First-principles data

HSE06 gives a pair made of a Mg dopant on a Si site and a vanadium dopant on a Si site in 4H-SiC (space group P63mc, no. 186) (4H polytype, charge +1, spin 1, on the hexagonal site of Si and the quasi-cubic site of Si, about Cs symmetry, nucleus: C with 3 Si at 1.84 to 1.86 Å and 1 Mg at 2.13 Å, with the most spin, mean of 2 alike) a smallest-magnitude principal component of the carbon-13 HFC tensor of -2.40 MHz, an A(¹³C) principal value (second largest in magnitude) of -3.28 MHz, an A(¹³C) principal value (largest in magnitude) of 62.2 MHz and a core-polarization correction to the ¹³C Fermi-contact hyperfine coupling of -25.3 MHz. ωB97M-V/C-PCM//B3LYP-D4 gives the aqueous cleavage of the Si-N bond of SiF3-N(SiH3)2 (a cluster model of silicon nitride) by NH2O⁻ (3 further explicit waters, etchant at 1 mol/L, associative path) (remark: this method missed its lab check; ωB97M-V's Si-N barriers are far below those from measured etch rates) a Gibbs free energy of activation ΔG‡ at 25 °C for the greatest climb from the reactants or any previously reached minimum of 54.7 kJ mol⁻¹ and a log10 of the Eyring rate constant per bond (s⁻¹) at 25 °C and 1 M etchant of 3.2. rev-vdW-DF2//r²SCAN+rVV10 gives N2O on Ge(100)-(2×1) bearing an OH–H pair on every dimer in the same-side (non-alternating) arrangement along the row (coverage 0.78 per nm², reacted: split into N2 (unbound) and O (on Ge), 1 N-O bond opened) (remark: not checked against measurements; other products may be lower) a reactive adsorption energy E_ads vs. gas-phase adsorbate (more negative = stronger binding) of -3.00 eV. r²SCAN+rVV10 gives a 5-atom Mg nanocluster on the Si(100)-(2×1) surface whose dimer atoms are each terminated by one H (remark: this method missed its lab check; reactions weren't searched for, so a lower one may exist) an energy of the surface-bond-breaking configuration relative to the lowest-energy intact configuration of -1.02 eV. HISS gives Pt on Ti's site in rutile TiO2 (space group P42/mnm) (net spin 0 μB at charge 0 and 1 μB at charge -1) (remark: depends on the cell's size; such values missed their lab check) a Franck–Condon shift dFC in charge state 0, from the geometry of charge state -1 of 1.14 eV, a Huang-Rhys parameter for charge state 0, from the relaxed geometry of charge state -1 of 15, an energy of the effective phonon mode at charge 0, 1D configuration coordinate for the 0/-1 transition of 71 meV and an energy of the effective phonon mode at charge -1, 1D configuration coordinate for the 0/-1 transition of 60 meV. r2SCAN predicts that a pair made of a Ti dopant on a Si site and a N vacancy in beta-Si3N4 (space group P63/m, no. 176) (N sublattice position coordinated by 3 Si atoms, mean separation 1.74 Å, total spin magnetization 0 μB (charge state -1), 1 μB (charge state -2), metastable state of the -1 defect) has a mass-weighted atomic displacement between the relaxed -1 and -2 charge states of 0.96 amu^½ Å and a maximum ionic displacement between the -1 and -2 charge states of 0.09 angstrom. HSE06 ΔSCF on r²SCAN+rVV10 geometries gives a C atom (bonded to 2 N and C; one of 2 alike) of intact adsorbed bis(N,N'-diisopropylacetamidinato)magnesium on α-cristobalite SiO2 (101) with silanol number αOH = 4.9 nm⁻² (single silanols) (adsorption density 0.61 nm⁻²) (remark: its lab check passed, but had no case like this; at best metastable, as a reacted form is lower) a C 1s core ionization energy (relative to the vacuum level of the surface with no adsorbate, calibrated using one experimental peak) of 292.01 eV. ωB97M-V//ωB97X-D3(BJ) predicts that the gas-phase dissociative electron attachment e⁻ + Y(NH2)(OEt)2 → Y(NH2)(OEt)⁻ + OEt (remark: not checked against measurements; a structure keeps a stray imaginary mode) has a thermodynamic threshold energy at 0 K of 4.05 eV. PBEsol on HSE06 geometries predicts that a pair made of a Ti dopant on a Hf site and a Zr dopant on a Hf site in ferroelectric orthorhombic HfO2 (charge -1, spin 1/2, about C1 symmetry, nucleus: Ti with 7 O at 2.03 to 2.39 Å, part of the defect and with the most spin) (remark: transition-metal guests' couplings missed their lab check; much of the isotropic part may be the PAW potential's error; the electron may be partly the host's own; the orbital term is left out, and may be large) has a ⁴⁷Ti isotropic hyperfine coupling constant of 33.9 MHz. rev-vdW-DF2 gives CH3O on Mo(110) with 12.5 preadsorbed CO per nm² (surface cell area 1.12 nm²) a closest O(ads)–Mo(surf) contact of 2.12 angstrom, an intra-adsorbate C–H bond length of 1.09 angstrom and an intra-adsorbate C–O bond length of 1.48 angstrom. HSE06 predicts that a pair made of a Hf dopant on an Al site and a Si dopant on an Al site in wurtzite AlN (charge -1, spin 1/2, about Cs symmetry, nucleus: Al with 4 N at 1.88 to 1.90 Å, 5.5 Å from the atom with the most spin, mean of 2 alike) has an aluminum-27 nuclear quadrupole coupling eQV_zz/h of 2.37 MHz, a η of 0.25, a site spin magnetisation (Voronoi-cell integration) of 0.003 electrons, a l = 0 projected spin population in the atom's PAW sphere of 0.001 electrons, an atomic p spin population ρp (PAW sphere) of 0.001 electrons and a d contribution to the site's PAW-sphere spin magnetisation of 0.001 electrons. B3LYP-D4/C-PCM with no outer waters predicts that [WO2(C3H2O4)2]²⁻(aq) (distorted octahedral, singlet, ligand bound by 4 carboxyl O; ligand, in any protonation state: malonate) has a harmonic frequency of the highest-energy normal mode of 3164 cm^-1.